Simulation summary

## trigonal ordered Hg$_{0.25}$Zn$_{0.75}$S (#156)
HSE06@PBE results
theoretical band gap: 1.74 eV

## PbBaZr2O6 (P4/mmm), +2% uniaxial strain along [100], other dimensions held
HSE06 results
theoretical band gap: 4.50 eV

## monoclinic GeSi$_{2}$N$_{4}$ (#11), under biaxial strain of +1.6% in the (001) plane
PBE results
theoretical band gap: 3.29 eV

## trigonal ordered WS$_{0.75}$Se$_{1.25}$ (#156), under biaxial strain of +3% in the (0001) plane, other dimensions fixed
PBE results
theoretical band gap: 0.40 eV

## trigonal GePb$_{2}$ (#164)
PBEsol results
theoretical band gap: 0.00 eV

## orthorhombic BiSeI (#62)
HSE06@PBE results
theoretical band gap: 2.18 eV
measured: optical gap 1.28 eV (optical absorption)

## HfTe$_{3}$, atomically thin sheet
PBEsol results
theoretical band gap: 0.00 eV

## hexagonal AlP (#186), using the AlAs cell parameters
GW (G0W0 from PBE) results
theoretical band gap: 2.82 eV
measured: unstrained AlP (zincblende, F-43m): band gap 2.41 eV (298 K, indirect)

## trigonal Hg$_{2}$Zn$_{2}$S$_{3}$Se (#156)
LDA results
theoretical band gap: 0.00 eV

## tetragonal Cs$_{2}$HBr (#123)
HSE06@PBE results
theoretical band gap: 3.80 eV

## rhombohedral IrAgCd$_{4}$Al$_{2}$ (#160)
r2SCAN results
theoretical band gap: 0.00 eV

## ZrSSe, atomically thin sheet, in-plane strain: +1%, biaxial
r2SCAN results
theoretical band gap: 1.07 eV

## monoclinic ordered GeS$_{0.125}$Se$_{0.875}$ (#6), -1.2% axial strain in the [010] direction
rev-vdW-DF2 results
theoretical band gap: 0.68 eV

## tetragonal CrTi$_{3}$MoN$_{5}$ (#107)
PBEsol results
remark: not the ground state
theoretical band gap: 0.00 eV

## rhombohedral Li$_{2}$MgSnGe$_{2}$ (#160)
LDA results
theoretical band gap: 0.00 eV

## orthorhombic MoAg (#65), -2% axial strain in the [001] direction
LDA results
theoretical band gap: 0.00 eV